DFT results

r²SCAN predicts that tetragonal Ta6WRh (space group I4/mmm) has a mean Bader charge (Ta) of 0.35 e, a mean Bader charge (W) of -0.77 e and a mean Bader charge (Rh) of -1.34 e. r²SCAN gives ZrNb2 (space group P63/mmc) a mean Bader charge (Zr) of 1.13 e and a mean Bader charge (Nb) of -0.57 e. r2SCAN+rVV10 predicts that AsCl3 (space group P212121) has a mean Bader charge (As) of 1.38 e and a mean Bader charge (Cl) of -0.46 e. r2SCAN+rVV10 gives Sr5Bi3F (space group I4/mcm) a mean Bader charge (Sr) of 1.39 e, a mean Bader charge (Bi) of -2.02 e and a mean Bader charge (F) of -0.91 e. r2SCAN+rVV10 predicts that Na2InGa3I6 (space group C2/m) has a mean Bader charge (Na) of 0.87 e, a mean Bader charge (In) of 0.62 e, a mean Bader charge (Ga) of 0.56 e and a mean Bader charge (I) of -0.67 e. r²SCAN predicts that triclinic Rb2B2P2O9 (space group P-1) has a mean Bader charge (Rb) of 0.90 e, a mean Bader charge (B) of 2.47 e, a mean Bader charge (P) of 3.88 e and a mean Bader charge (O) of -1.61 e. r²SCAN predicts that tetragonal Fe2CoAlC (space group P4/mmm) has a mean Bader charge (Fe) of 0.07 e, a mean Bader charge (Co) of -0.13 e, a mean Bader charge (Al) of 1.34 e and a mean Bader charge (C) of -1.35 e. r2SCAN+U gives Na2UMoO6 (space group P21/c) a mean Bader charge (Na) of 0.89 e, a mean Bader charge (U) of 2.99 e, a mean Bader charge (Mo) of 2.43 e and a mean Bader charge (O) of -1.20 e. r²SCAN predicts that orthorhombic Rb5(HF2)F4·2H2O (space group Pccn) has a mean Bader charge (Rb) of 0.90 e, a mean Bader charge (O) of -1.33 e, a mean Bader charge (H) of 0.65 e and a mean Bader charge (F) of -0.85 e. r²SCAN gives La6ZnIn5 (space group Cmmm) a mean Bader charge (La) of 1.20 e, a mean Bader charge (Zn) of -0.98 e and a mean Bader charge (In) of -1.24 e. r2SCAN+rVV10 gives TaNbSe (space group P4/nmm) a mean Bader charge (Ta) of 0.23 e, a mean Bader charge (Nb) of 0.72 e and a mean Bader charge (Se) of -0.95 e. r2SCAN+rVV10 predicts that 1T-VS2 (space group P-3m1) has a mean Bader charge (V) of 1.58 e and a mean Bader charge (S) of -0.79 e. r²SCAN predicts that tetragonal Pd9Pt2Ag (space group P4/mmm) has a mean Bader charge (Pd) of 0.03 e, a mean Bader charge (Pt) of -0.22 e and a mean Bader charge (Ag) of 0.14 e. r2SCAN+rVV10 gives rhombohedral Ca8As3PI4 (space group R-3m) a mean Bader charge (Ca) of 1.45 e, a mean Bader charge (As) of -2.03 e, a mean Bader charge (P) of -2.06 e and a mean Bader charge (I) of -0.86 e. r2SCAN+rVV10 predicts that Rb3CaGe2Cl9 (space group P-3m1) has a mean Bader charge (Rb) of 0.90 e, a mean Bader charge (Ca) of 1.56 e, a mean Bader charge (Ge) of 1.20 e and a mean Bader charge (Cl) of -0.74 e. r²SCAN predicts that monoclinic La6Co3Zn (space group P21/m) has a mean Bader charge (La) of 0.86 e, a mean Bader charge (Co) of -1.33 e and a mean Bader charge (Zn) of -1.18 e. r²SCAN gives orthorhombic Ce2NpN4 (space group Pbam) a mean Bader charge (Ce) of 1.91 e, a mean Bader charge (Np) of 2.28 e and a mean Bader charge (N) of -1.53 e. r²SCAN gives Zr2Fe3Co (space group P63/mmc) a mean Bader charge (Zr) of 1.33 e, a mean Bader charge (Fe) of -0.60 e and a mean Bader charge (Co) of -0.87 e. r²SCAN predicts that monoclinic NiRuP6 (space group C2/m) has a mean Bader charge (Ni) of 0.21 e, a mean Bader charge (Ru) of 0.14 e and a mean Bader charge (P) of -0.06 e. r²SCAN gives CaLaCuSi3 (space group Fmmm) a mean Bader charge (Ca) of 1.40 e, a mean Bader charge (La) of 1.44 e, a mean Bader charge (Cu) of -0.61 e and a mean Bader charge (Si) of -0.74 e. r2SCAN+rVV10 gives La6Sb2Te3Se (space group C2/m) a mean Bader charge (La) of 1.54 e, a mean Bader charge (Sb) of -1.72 e, a mean Bader charge (Te) of -1.41 e and a mean Bader charge (Se) of -1.56 e. r2SCAN+rVV10 gives monoclinic RbNa2Tl3I6 (space group C2/m) a mean Bader charge (Rb) of 0.80 e, a mean Bader charge (Na) of 0.87 e, a mean Bader charge (Tl) of 0.59 e and a mean Bader charge (I) of -0.72 e. r²SCAN gives TlBiCdF6 (space group P-31c) a mean Bader charge (Tl) of 0.91 e, a mean Bader charge (Bi) of 2.23 e, a mean Bader charge (Cd) of 1.50 e and a mean Bader charge (F) of -0.77 e. r²SCAN predicts that orthorhombic CaNiGa (space group Pnma) has a mean Bader charge (Ca) of 1.32 e, a mean Bader charge (Ni) of -0.81 e and a mean Bader charge (Ga) of -0.51 e.